First-principles data

With r2SCAN+rVV10, we obtain for a shorted capacitor of polar (Pca21) Hf0.5Zr0.5O2 (001) between Mo(110) electrodes (8 cation planes thick, ordered alloy, bcc Mo strained to fit the film, abrupt single-domain model, polarization counted from cubic fluorite, polarized from bottom to top, with one added H atom between cation planes 6 and 7 from the bottom, one per 79 Å², neutral cell, planes counted from the interface that the polarization points away from) (remark: not checked against measurements) a N(E_F) in cation plane 1 of 0.098 per eV per cation, a N(E_F) in cation plane 2 of 0.0062 per eV per cation, a N(E_F) in cation plane 3 of 0.00034 per eV per cation, a N(E_F) in cation plane 4 of 3e-05 per eV per cation, a N(E_F) in cation plane 5 of 5.4e-05 per eV per cation and a N(E_F) in cation plane 6 of 0.00082 per eV per cation. With r2SCAN+rVV10, we obtain for a shorted capacitor of polar (Pca21) Hf0.5Zr0.5O2 (111) between Ir(111) electrodes (6 cation planes thick, ordered alloy, fcc Ir strained to fit the film, abrupt single-domain model, polarization counted from cubic fluorite, with 1/2 O removed and 1/2 N added for each outermost cation at its top interface, polarized toward the top interface, planes counted from the interface that the polarization points away from) (remark: not checked against measurements) a N(E_F) in cation plane 1 of 0.042 per eV per cation, a N(E_F) in cation plane 2 of 0.0026 per eV per cation, a N(E_F) in cation plane 3 of 0.00016 per eV per cation, a N(E_F) in cation plane 4 of 0.00017 per eV per cation, a N(E_F) in cation plane 5 of 0.0034 per eV per cation and a N(E_F) in cation plane 6 of 0.068 per eV per cation. Calculations on a short-circuited Pt(001)/BaTiO3(001)/Pt(001) capacitor with a tetragonal P4mm film (17 cation planes thick, ending in BaO, fcc Pt strained to fit the film, abrupt single-domain model, with Ca in place of all the outermost cations at its top interface, polarized away from the top interface, reached by spontaneous reversal from the opposite polarity, planes counted from the interface that the polarization points away from) with r2SCAN+rVV10 (remark: not checked against measurements) yield a N(E_F) in cation plane 1 of 0.012 per eV per cation, a N(E_F) in cation plane 2 of 0.034 per eV per cation, a N(E_F) in cation plane 3 of 0.00039 per eV per cation, a N(E_F) in cation plane 4 of 0.0018 per eV per cation, a N(E_F) in cation plane 5 of 1.8e-05 per eV per cation and a N(E_F) in cation plane 6 of 0.00013 per eV per cation. With r2SCAN+rVV10, we obtain for a ferroelectric o-phase (Pca21) ZrO2 (001) layer between two grounded Pt (110) contacts (8 cation planes thick, fcc Pt strained to fit the film, abrupt single-domain model, polarization counted from cubic fluorite, polarized from bottom to top, with one O moved from the film's outermost layer into the electrode at the top interface, one per 80 Å², neutral cell, planes counted from the interface that the polarization points away from) (remark: not checked against measurements; the electrode is strained by up to 5.3%; an electrode reconstructed; the defect may be spread over several sites) a N(E_F) in cation plane 1 of 0.028 per eV per cation, a N(E_F) in cation plane 2 of 0.0020 per eV per cation, a N(E_F) in cation plane 3 of 0.00012 per eV per cation, a N(E_F) in cation plane 4 of 9.8e-06 per eV per cation, a N(E_F) in cation plane 5 of 1.8e-05 per eV per cation and a N(E_F) in cation plane 6 of 0.00026 per eV per cation. Calculations on a wurtzite Zn0.67Mg0.33O(0001) capacitor with Zr(0001) electrodes under short-circuit boundary conditions (8 ML (cation planes), minority cation in zigzag chains, hcp Zr strained in-plane to the film, single domain, plane index counted from the interface P points away from) with r2SCAN+rVV10 (remark: not checked against measurements; an interface reacted) yield a N(E_F) in cation plane 1 of 0.15 per eV per cation, a N(E_F) in cation plane 2 of 0.016 per eV per cation, a N(E_F) in cation plane 3 of 0.010 per eV per cation, a N(E_F) in cation plane 4 of 0.0068 per eV per cation, a N(E_F) in cation plane 5 of 0.0034 per eV per cation and a N(E_F) in cation plane 6 of 0.0031 per eV per cation. Calculations on a wurtzite Al0.67Sc0.33N(0001) capacitor with short-circuited Pt(111) electrodes (8 cation planes thick, ordered alloy with zigzag chains of the rarer cation, fcc Pt strained to fit the film, abrupt single-domain model, with Ru in place of the metal of the electrode's first plane at its top interface, polarized away from the top interface, planes counted from the interface that the polarization points away from) with r2SCAN+rVV10 (remark: not checked against measurements; an electrode reconstructed) yield a N(E_F) in cation plane 1 of 0.028 per eV per cation, a N(E_F) in cation plane 2 of 0.0026 per eV per cation, a N(E_F) in cation plane 3 of 0.00027 per eV per cation, a N(E_F) in cation plane 4 of 4.3e-05 per eV per cation, a N(E_F) in cation plane 5 of 0.00021 per eV per cation and a N(E_F) in cation plane 6 of 0.00046 per eV per cation. With r2SCAN+rVV10, we obtain for a wurtzite Al0.67Sc0.33N(0001) capacitor with short-circuited Mo(110) electrodes (8 cation planes thick, ordered alloy with zigzag chains of the rarer cation, bcc Mo strained to fit the film, abrupt single-domain model, with 1/3 N removed for each outermost cation at its top interface, polarized toward the top interface, planes counted from the interface that the polarization points away from) (remark: not checked against measurements) a N(E_F) in cation plane 1 of 0.042 per eV per cation, a N(E_F) in cation plane 2 of 0.0047 per eV per cation, a N(E_F) in cation plane 3 of 0.00062 per eV per cation, a N(E_F) in cation plane 4 of 0.00014 per eV per cation, a N(E_F) in cation plane 5 of 0.00044 per eV per cation and a N(E_F) in cation plane 6 of 0.0036 per eV per cation. With r2SCAN+rVV10, we obtain for tetragonal P4mm BaTiO3 (001) grown on a SrO-terminated SrRuO3(001) bottom electrode and capped with a Pd(001) top electrode, in short circuit (17 cation planes ending in TiO2, cubic perovskite SrRuO3 and fcc Pd electrodes coherently matched to the film, abrupt single-domain model, P pointing from the top interface toward the bottom, plane 1 next to the top interface) (remark: not checked against measurements) a N(E_F) in cation plane 1 of 0.10 per eV per cation, a N(E_F) in cation plane 2 of 0.011 per eV per cation, a N(E_F) in cation plane 3 of 0.0072 per eV per cation, a N(E_F) in cation plane 4 of 0.00025 per eV per cation, a N(E_F) in cation plane 5 of 0.00034 per eV per cation and a N(E_F) in cation plane 6 of 5.6e-06 per eV per cation.